At the DFT-r2SCAN level, ScZn11Ga [C2/m] shows an electrons per atom (filled shells, Ga 4p) of 3.6 and a band centre from the Fermi level (filled shells, Ga 4p) of -4.40 eV.